{"formula": "near-interface N dangling bond back-bonded to three Ga for Si3N4 on polar GaN faces", "case": "0.8 Å into the GaN from interface 2, the N face, (000-1), of GaN against Si3N4, total charge 0, reaction: N• + H2 → N-H + H", "xc": "LC-ωPBE", "remark": "one path at one site in one model; the released atom ends up bonded, not free; not checked against measurements", "transition-state energy, ETS, with the bare neutral dangling bond and H2 in the gas phase as the energy zero [eV]": 0.70, "reaction energy from isolated reactants to isolated products [eV]": -0.44}